DFT results

Q: What does r²SCAN give for RhSiP (No. 216) (element: Rh)?
A: The mean Rh 3d5/2 core-level shift due to screening is 0.55 eV.

Q: What does r²SCAN give for barium rhodium boride (BaRh$_{2}$B$_{2}$) (No. 139) (element: Rh)?
A: The mean Rh 3d5/2 core-level shift due to screening is 0.50 eV.

Q: What does r²SCAN give for Rh$_{2}$SiP$_{2}$ (No. 194) (element: Rh)?
A: The mean Rh 3d5/2 core-level shift due to screening is 0.39 eV.

Task: estimate the r²SCAN result for lanthanum rhodium phosphide (La$_{3}$Rh$_{2}$P) (No. 65) (element: Rh).
Answer: mean Rh 3d5/2 core-level shift due to screening 0.43 eV

Q: What does r²SCAN give for lithium terbium rhodium phosphide (LiTbRh$_{2}$P$_{2}$) (No. 164)?
A: The mean Rh 3d5/2 core-level shift due to screening is 0.28 eV.